crystal, symmetry, theory, ΔH_f [eV per atom]
Rb2PbGeCl6, "P1, no. 1", r2SCAN+rVV10, -1.64
Sc3Mg2Zn2, "C2/m, no. 12", DFT-r2SCAN, -0.18
ordered Hf1.5Ti0.5SnC, "P3m1, no. 156", DFT-r2SCAN, -0.81
C12H12BrIO2, P-1, r2SCAN+rVV10, -0.13
C14H15NO2, "P2_1, no. 4", r2SCAN+rVV10, -0.16
Sr3Cu4Zn2, "C2/m, no. 12", DFT-r2SCAN, -0.10
Fr2ZrTe3, "Cmcm, no. 63", r2SCAN+rVV10, -1.23
NiSi3P3, "P2_1, no. 4", DFT-r2SCAN, -0.22
ordered Hf0.5Zr0.5IrAs, "Pm, no. 6", DFT-r2SCAN, -1.03
CoTaTe3, P21/m, r2SCAN+rVV10, -0.30
Mn3SiN, "Cmcm, no. 63", DFT-r2SCAN, -0.44
Dy3Pd2Ga9, "Immm, no. 71", DFT-r2SCAN, -0.72
Cs2CaZnBi2, Ibam, r2SCAN+rVV10, -0.63
Cu4Zr7S16, "R3m, no. 160", DFT-r2SCAN, -1.46
CaRu2Ga3, "P6/mmm, no. 191", DFT-r2SCAN, -0.40
GdPS, "Pnma, no. 62", DFT-r2SCAN, -1.78